- Y5Ge in #12: r2SCAN meta-GGA lowest optical phonon frequency at Γ (imaginary shown as negative) 29.54 cm-1
- Ti3Pt2Ga in #123: optB88-vdW D(E) averaged from about 0.2 eV below to about 0.2 eV above EF 1.036 states/eV per atom, Hill shear modulus 76.68 GPa, isotropic Young's modulus in the Voigt–Reuss–Hill (VRH) scheme 199.2 GPa, elastic tensor component C11 261.1 GPa, elastic tensor component C12 109.3 GPa, elastic tensor component C13 121.0 GPa
- LaAgCu4 in #216: vdW-DF3-opt1 E_form -0.2 eV/atom
- InNiBi in F-43m: DFT-LDA mean atomic volume 21 A^3/atom
- Y6Cu2AlIn3 in #107: HSE06 hybrid DFT D(E) averaged from about 0.4 eV below to about 0.4 eV above EF 0.481 states/eV per atom
- BaCuSn in #129: WC (remark: doubtful: it includes the strain energy of another functional's geometry) E_form -0.4 eV/atom
- YScAg4 in #12: r2SCAN meta-GGA (remark: without LO-TO splitting) highest Γ-point phonon frequency 220 cm-1
- YCuTeS in Cm: DFT (PBEsol) polycrystalline longitudinal sound velocity 4.435 km/s, transverse sound velocity vt of the polycrystalline aggregate 2.333 km/s, Debye temperature from elastic constants 272.9 K
- CoCu in Amm2: r2SCAN meta-GGA lowest optical phonon frequency at Γ (imaginary shown as negative) -134.5 cm-1
- ScCo2Ag in #123: r2SCAN+rVV10 D(E) averaged from about 0.4 eV below to about 0.4 eV above EF 0.573 states/eV per atom, spin polarization near the Fermi level -52.21 %, maximum site-projected spin moment 1.426 Bohr magnetons
- Ag2Al2Se3Te in #5, -3% biaxial strain in (001), no Poisson relaxation: AK13 computed bandgap energy 2.8 eV
- CaCdPH in #166: rev-vdW-DF2 Debye temperature from elastic constants 363.2 K
- ordered Si0.5Sn0.5 in #186, -0.5% equibiaxial strain in (0001): DFT-LDA computed bandgap energy 0.3 eV
- MgAgCl3 in #148: DFT-LDA electron effective mass m* 0.31 m_0
- Ca2HfSnO6 in #12, constrained to the Sr2HfSnO6 lattice: DFT (PBEsol) static dielectric constant κ 55
- ordered Si0.5Ge0.3Sn0.2 in #160, pressurized to 2 GPa: rVV10 D(E) averaged from about 0.2 eV below to about 0.2 eV above EF 0.082 states/eV per atom
- LaRhF6 in #148: DFT (PBEsol) lowest optical phonon frequency at Γ (imaginary shown as negative) 74.98 cm-1, one-third of the trace of the high-frequency dielectric tensor 2.693, polarization-averaged long-wavelength refractive index 1.641
- Mg4Au2In in R-3m: optB86b-vdW D(E) averaged from about 0.2 eV below to about 0.2 eV above EF 0.348 states/eV per atom
- Ca5VO6 in #12, ε_[010] = +2%, uniaxial: r2SCAN meta-GGA (remark: not the ground state; without LO-TO splitting) highest Γ-point phonon frequency 485 cm-1
- InPO4 (indium phosphate) in #82: HSE12s computed bandgap energy 5.6 eV [expt.: InPO4 (orthorhombic, Cmcm): band gap 4.5 eV]
- AlPSeS2 in #12: r2SCAN+D3(BJ) mean atomic volume 24 A^3/atom
- AgSi2P3 in #44: HSE06 hybrid DFT computed bandgap energy 0.4 eV
- Cs2RbTlPd2S4 in #8: r2SCAN meta-GGA electron effective mass m* 1.29 m_0
- MgSc2C in #166, constrained to the MgSc2O lattice: HSE12s lowest optical phonon frequency at Γ (imaginary shown as negative) 122.1 cm-1
- Cs2P2SO5 in #44, +1% equibiaxial strain in (001): DFT-LDA mean atomic volume 22 A^3/atom
- SbInSe2Te in #8: rVV10 E_form -0.3 eV/atom
- CaPtIn5 in #123: DFT (PBEsol) E_form -0.4 eV/atom
- ordered BaSe0.8Te0.2 in #87: r2SCAN meta-GGA (remark: doubtful) electron effective mass m* 0.42 m_0
- HfNbRuCu in #47: DFT (PBEsol) (remark: without LO-TO splitting) highest Γ-point phonon frequency 214 cm-1
- FeNi4 in I4/m: r2SCAN meta-GGA E_form -0.1 eV/atom
- Li2CdGeSe2S2 in #1: DFT (PBEsol) static dielectric constant κ 8
- Cd2ZnS2Te in I-4m2: PET-OMAD-S+D3(BJ) (machine-learned potential) mean atomic volume 25 A^3/atom